[PBEsol+D3(BJ)] otavite (cadmium carbonate): CBM effective mass = 0.59 m0
[DFT-PBEsol] MoCo₂ (I4₁/amd), W substituting for Mo, under -1.2% of biaxial strain in the (001) plane, 1 in 8: unit-cell edge length a = 4.572 Å, c-axis lattice parameter = 6.586 Å, ⟨d⟩ from the doped site to its 16 NNs = 2.727 Å, lattice volume change on a per-atom basis = -0.002 %
[Stillinger-Weber (force field)] ordered Hg₀.₅Cd₀.₅Te (P4̄m2): mean atomic volume = 33.8 Å^3/atom
[DFT-PBE] TaWO₄, thin film exposing the (100) face, about 10 Å thick ({110} on the underlying tetragonal axes), with Se for the outermost O: E_vac − E_F = 4.31 eV
[DFT-r2SCAN] B20 nickel monosilicide (001) (P2₁3), 8.9 Å film (remark: doubtful: it includes the strain energy of another functional's geometry): surface formation energy = 0.92 J/m^2
[PBE+D3(BJ)] cuprous oxide (111) (Pn3̄m), 9.8 Å film: EA = 4.26 eV [experiment: Cu2O (cuprite, Pn-3m): electron affinity = 3.1 eV (300 K, approximate)]
[PBE+D3(BJ)] Bi₂SSeTe (R3m): formation energy per atom = -0.38 eV atom⁻¹
[LDA (VWN)] CoPd₂NiGe₄ (Pm), Ga substituting for Ge (site 1 of 4), 25% Ga: electronic density of states near the Fermi level (within about 0.4 eV) = 0.373 states/eV per atom
[DFT-r2SCAN] titanium dioxide(B), (110) surface, 10.6 Å film: EA = 4.42 eV [experiment: TiO2 (phase not stated): electron affinity = 4.8 eV (single crystal, (110) face, derived from measured work function minus bulk Fermi level depth, UPS and conductivity)]
[HSEsol] 4H-germanium (0001), 19.7 Å film, hydrogen-capped: ionization potential (IP) = 4.66 eV
[HSE06@PBE] Li2PdO2 (Immm), (010) surface, 5.7 Å film: calculated energy band gap = 3.03 eV
[PET-OMat-S (machine-learned potential)] HfTa₂NbC₄ (010) (C2/m), 7.9 Å film: surface formation energy = 3.03 J/m^2